Simulation summary

formula; system; theory; remark; ETS relative to the gas-phase reactant [eV]
the reaction Mo(PF3)6* → Mo(PF3)5* + PF3* on Mo(110) precovered with 3.4 I per nm²; 1.75 nm² cell; optB88-vdW//rev-vdW-DF2; "the same calculation in rev-vdW-DF2 missed its lab check on clean surfaces' barriers; the barrier may be too high, as the path starts above the reactants' lowest state; only an estimate, as no saddle converged"; 0.75